α-NaS (P-62m), +1.6% biaxial strain in the (0001) plane | DFT-PBEsol | m_h* (harmonic average over directions): 1.059 mₑ
copper indium tungsten oxide CuInW2O8 (P2), uniaxial strain ∥ [001]: +2% | DFT-PBEsol (remark: doubtful) | m_h* (harmonic average over directions): 2.648 mₑ | uniaxial normal stress (compression negative): 3.383 GPa